Computed values

crystal	case	method	remark	result
O-deficient site (V_O) with added N close to the a-SiO2/a-InGaZnO4 interface	distance from interface 1 into the amorphous InGaZnO4: 1.3 Å	HISS	one site in one model; the glass itself may hold the carrier; the same calculation in HSE06 missed its lab check	trap energy ET − EV for the 0/-1 transition, with respect to the a-InGaZnO4 valence band 2.83 eV
an O vacancy with added N near the interface of amorphous Al2O3 on amorphous InGaZnO4	2.4 Å into the amorphous InGaZnO4 from interface 1	HISS	one site in one model; includes a wider rearrangement of the stack; its depth differs with its charge; the same calculation in HSE06 missed its lab check	trap energy ET − EV for the +3/+1 transition, with respect to the a-InGaZnO4 valence band 2.34 eV